compound & space group & theory & result \\
\hline
SrCaZnAs2 & Cmc21, No. 36 & DFT-r2SCAN & rms displacement along one axis (Sr, 0 K) 4.6 pm; rms displacement along one axis (Sr, 300 K) 11.0 pm \\
orthorhombic dysprosium orthoaluminate & - & DFT-r2SCAN & rms displacement along one axis (O, 0 K) 5.1 pm; rms displacement along one axis (O, 300 K) 6.5 pm; rms displacement along one axis (Al, 0 K) 4.1 pm; rms displacement along one axis (Al, 300 K) 5.5 pm; rms displacement along one axis (Dy, 0 K) 3.0 pm; rms displacement along one axis (Dy, 300 K) 6.0 pm \\
orthorhombic lanthanum rhodium oxide & - & DFT-r2SCAN & rms displacement along one axis (O, 0 K) 5.6 pm; rms displacement along one axis (O, 300 K) 8.3 pm; rms displacement along one axis (Rh, 0 K) 3.0 pm; rms displacement along one axis (Rh, 300 K) 5.7 pm; rms displacement along one axis (La, 0 K) 3.3 pm; rms displacement along one axis (La, 300 K) 7.3 pm \\
calcium nitride fluoride & Fd-3m, No. 227 & DFT-r2SCAN & rms displacement along one axis (N, 0 K) 5.8 pm; rms displacement along one axis (N, 300 K) 8.6 pm; rms displacement along one axis (F, 0 K) 7.9 pm; rms displacement along one axis (F, 300 K) 14.9 pm; rms displacement along one axis (Ca, 0 K) 4.8 pm; rms displacement along one axis (Ca, 300 K) 8.6 pm \\
beta-plumbous oxide & - & DFT-r2SCAN & rms displacement along one axis (O, 0 K) 6.1 pm; rms displacement along one axis (O, 300 K) 11.4 pm; rms displacement along one axis (Pb, 0 K) 3.5 pm; rms displacement along one axis (Pb, 300 K) 11.1 pm \\
Na3GaS3 & P21/c, No. 14 & DFT-r2SCAN & rms displacement along one axis (Na, 0 K) 7.7 pm; rms displacement along one axis (Na, 300 K) 16.6 pm; rms displacement along one axis (S, 0 K) 6.2 pm; rms displacement along one axis (S, 300 K) 14.4 pm; rms displacement along one axis (Ga, 0 K) 4.6 pm; rms displacement along one axis (Ga, 300 K) 11.9 pm \\
cubic BaSnO3 & Pm-3m & DFT-r2SCAN & rms displacement along one axis (O, 0 K) 6.1 pm; rms displacement along one axis (O, 300 K) 9.2 pm; rms displacement along one axis (Sn, 0 K) 2.8 pm; rms displacement along one axis (Sn, 300 K) 5.0 pm; rms displacement along one axis (Ba, 0 K) 3.5 pm; rms displacement along one axis (Ba, 300 K) 7.3 pm \\
B-ditantalum pentoxide & C2/c, No. 15 & DFT-r2SCAN & rms displacement along one axis (O, 0 K) 5.4 pm; rms displacement along one axis (O, 300 K) 7.7 pm; rms displacement along one axis (Ta, 0 K) 2.7 pm; rms displacement along one axis (Ta, 300 K) 6.0 pm \\
sanmartinite (zinc tungsten oxide) & - & DFT-r2SCAN & rms displacement along one axis (O, 0 K) 5.4 pm; rms displacement along one axis (O, 300 K) 8.3 pm; rms displacement along one axis (Zn, 0 K) 4.2 pm; rms displacement along one axis (Zn, 300 K) 8.5 pm; rms displacement along one axis (W, 0 K) 2.8 pm; rms displacement along one axis (W, 300 K) 6.9 pm \\
Sc2O2BrCl & Pmm2 & DFT-r2SCAN & rms displacement along one axis (O, 0 K) 5.4 pm; rms displacement along one axis (O, 300 K) 9.0 pm; rms displacement along one axis (Cl, 0 K) 6.2 pm; rms displacement along one axis (Cl, 300 K) 13.9 pm; rms displacement along one axis (Sc, 0 K) 4.2 pm; rms displacement along one axis (Sc, 300 K) 8.5 pm \\
BaErCuSe3 & Cmcm & DFT-r2SCAN & rms displacement along one axis (Er, 0 K) 3.5 pm; rms displacement along one axis (Er, 300 K) 9.0 pm \\
double perovskite Ba2YSbO6 & - & DFT-r2SCAN & rms displacement along one axis (Ba, 0 K) 3.7 pm; rms displacement along one axis (Ba, 300 K) 8.4 pm \\
Ag2GaBS4 & I-4, No. 82 & DFT-r2SCAN & rms displacement along one axis (Ag, 0 K) 5.3 pm; rms displacement along one axis (Ag, 300 K) 15.6 pm \\
MnP4 & Cc & DFT-r2SCAN & rms displacement along one axis (P, 0 K) 4.2 pm; rms displacement along one axis (P, 300 K) 5.9 pm; rms displacement along one axis (Mn, 0 K) 3.4 pm; rms displacement along one axis (Mn, 300 K) 4.9 pm \\
lithium hexafluorohafnate & P-31m, No. 162 & DFT-r2SCAN & rms displacement along one axis (Li, 0 K) 8.5 pm; rms displacement along one axis (Li, 300 K) 11.5 pm; rms displacement along one axis (F, 0 K) 6.1 pm; rms displacement along one axis (F, 300 K) 10.1 pm; rms displacement along one axis (Hf, 0 K) 3.1 pm; rms displacement along one axis (Hf, 300 K) 7.4 pm \\
yttrium orthotantalate & P21/c, No. 14 & DFT-r2SCAN & rms displacement along one axis (O, 0 K) 5.5 pm; rms displacement along one axis (O, 300 K) 8.0 pm; rms displacement along one axis (Y, 0 K) 3.6 pm; rms displacement along one axis (Y, 300 K) 7.1 pm; rms displacement along one axis (Ta, 0 K) 2.7 pm; rms displacement along one axis (Ta, 300 K) 5.9 pm \\
hexagonal dilithium peroxide & - & DFT-r2SCAN & rms displacement along one axis (Li, 0 K) 8.0 pm; rms displacement along one axis (Li, 300 K) 10.4 pm; rms displacement along one axis (O, 0 K) 5.8 pm; rms displacement along one axis (O, 300 K) 8.4 pm \\
Li4Ta3NbO12 & R3, No. 146 & DFT-r2SCAN & rms displacement along one axis (Li, 0 K) 8.8 pm; rms displacement along one axis (Li, 300 K) 11.8 pm; rms displacement along one axis (O, 0 K) 5.5 pm; rms displacement along one axis (O, 300 K) 7.6 pm; rms displacement along one axis (Nb, 0 K) 3.2 pm; rms displacement along one axis (Nb, 300 K) 5.8 pm \\
SrZn2As2 & P-3m1, No. 164 & DFT-r2SCAN & rms displacement along one axis (Zn, 0 K) 4.9 pm; rms displacement along one axis (Zn, 300 K) 10.7 pm; rms displacement along one axis (As, 0 K) 4.1 pm; rms displacement along one axis (As, 300 K) 8.9 pm; rms displacement along one axis (Sr, 0 K) 4.3 pm; rms displacement along one axis (Sr, 300 K) 9.6 pm \\
wurtzite-stannite copper cadmium germanium sulfide & - & DFT-r2SCAN & rms displacement along one axis (S, 0 K) 5.0 pm; rms displacement along one axis (S, 300 K) 9.6 pm; rms displacement along one axis (Cu, 0 K) 5.4 pm; rms displacement along one axis (Cu, 300 K) 12.6 pm; rms displacement along one axis (Ge, 0 K) 4.1 pm; rms displacement along one axis (Ge, 300 K) 8.7 pm \\
Lu4Hf3O12 & P-1, No. 2 & DFT-r2SCAN & rms displacement along one axis (O, 0 K) 5.3 pm; rms displacement along one axis (O, 300 K) 7.5 pm; rms displacement along one axis (Lu, 0 K) 2.9 pm; rms displacement along one axis (Lu, 300 K) 6.3 pm; rms displacement along one axis (Hf, 0 K) 2.7 pm; rms displacement along one axis (Hf, 300 K) 5.8 pm \\
Ag2CdSiS4 & I-42m, No. 121 & DFT-r2SCAN & rms displacement along one axis (Si, 0 K) 4.9 pm; rms displacement along one axis (Si, 300 K) 9.9 pm; rms displacement along one axis (S, 0 K) 5.4 pm; rms displacement along one axis (S, 300 K) 12.5 pm; rms displacement along one axis (Ag, 0 K) 5.8 pm; rms displacement along one axis (Ag, 300 K) 19.4 pm \\
Hf3SnO8 & P2 & DFT-r2SCAN & rms displacement along one axis (O, 0 K) 5.3 pm; rms displacement along one axis (O, 300 K) 7.6 pm; rms displacement along one axis (Sn, 0 K) 3.0 pm; rms displacement along one axis (Sn, 300 K) 5.9 pm; rms displacement along one axis (Hf, 0 K) 2.8 pm; rms displacement along one axis (Hf, 300 K) 6.3 pm \\
ZnAlPS & R3m & DFT-r2SCAN & rms displacement along one axis (Zn, 0 K) 4.8 pm; rms displacement along one axis (Zn, 300 K) 10.4 pm \\